PBEsol predicts that Au4CuGa2 (Pbam) has a bulk modulus of 125 GPa.
EAM (force field) gives Ti2PtNiAl2 (P-6m2) a bulk modulus of 100 GPa.
EAM (force field) predicts that Al1 Cu3 Pt4 (C2/m, No. 12) (remark: doubtful: it relaxed to a cell whose proportions differ from the given one's by over 8%) has a bulk modulus of 193 GPa.
LDA gives Au1 Rb1 S2 (P4/mbm, No. 127) a bulk modulus of 36 GPa.
PET-OMAD-S (machine-learned potential) predicts that Ag1 In2 P1 Te2 (I-4m2, No. 119) has a bulk modulus of 50 GPa.
PBEsol predicts that Cu4 Pd4 Pt1 (I4/mmm, No. 139) has a bulk modulus of 195 GPa.
r²SCAN predicts that Al3 Mn4 (I4/mmm, No. 139) has a bulk modulus of 195 GPa.
PBEsol gives Al1 Mg2 Na1 S1 Se3 (Cm, No. 8) a bulk modulus of 40 GPa.
PBEsol gives Au1 Pt1 W1 (P4/nmm, No. 129) a bulk modulus of 242 GPa.
EAM (force field) gives FeCoPtNi (R3m) (remark: doubtful: the cell is unstable against strain in DFT) a bulk modulus of 174 GPa.
SOGGA gives Co3 Zn1 (P4/mmm, No. 123) a bulk modulus of 200 GPa.
r²SCAN predicts that BaPd2Zn2 (Fmmm) has a bulk modulus of 62 GPa.
PBEsol gives Au2 Pd1 Sb2 Sn2 (C2/m, No. 12) a bulk modulus of 90 GPa.
r²SCAN predicts that Ag1 Al2 Cu1 Te4 (I-42m, No. 121) has a bulk modulus of 53 GPa.
PBEsol predicts that Bi1 La2 Te2 Y1 (C2, No. 5) has a bulk modulus of 61 GPa.
SevenNet-l3i5+D3(BJ) (machine-learned potential) predicts that SiSbTe3 (R-3) has a bulk modulus of 29 GPa.
PET-OMat-S (machine-learned potential) predicts that MnFe5 (P6/mmm) has a bulk modulus of 90 GPa.
PET-OMat-S (machine-learned potential) predicts that CdSn5Se6 (C2/m) has a bulk modulus of 47 GPa.
PET-MAD-S 1.6 (machine-learned potential) predicts that Rh6Al6Si2Ge (R-3) has a bulk modulus of 167 GPa.
PET-OMat-S (machine-learned potential) gives Al8 Fe9 In4 (P1, No. 1) a bulk modulus of 113 GPa.
SevenNet-0+D3(BJ) (machine-learned potential) gives Ca1 O3 Sn2 (Pnma, No. 62) a bulk modulus of 22 GPa.
PET-MAD-S 1.6 (machine-learned potential) predicts that Mg5SSe4 (I-4) has a bulk modulus of 49 GPa.
PBEsol gives Ni1 O3 Pt1 (R-3, No. 148) (remark: not the ground state) a bulk modulus of 210 GPa.
PET-OMat-S (machine-learned potential) gives W3MoC4 (Imm2) a bulk modulus of 368 GPa.
PBEsol gives Hf6SnC (R-3) a bulk modulus of 127 GPa.
PET-OMAD-S (machine-learned potential) predicts that C1 Nb1 Ta1 (P3m1, No. 156) has a bulk modulus of 210 GPa.
PBEsol gives Co1 Pd1 Sb2 (P-3m1, No. 164) a bulk modulus of 136 GPa.
EAM (force field) gives Co3 Fe2 Pd1 Pt1 (Cm, No. 8) a bulk modulus of 177 GPa.
PET-OMat-S (machine-learned potential) gives Ca5AuZn4 (P4/mmm) a bulk modulus of 34 GPa.
MACE-MPA-0 (machine-learned potential) gives As2 S6 Sn3 (P-3, No. 147) a bulk modulus of 31 GPa.
PET-OMat-S (machine-learned potential) predicts that Ni2SnS4 (Fd-3m) has a bulk modulus of 74 GPa.
PET-OMat-S (machine-learned potential) predicts that CaPdCuZn (R3m) has a bulk modulus of 46 GPa.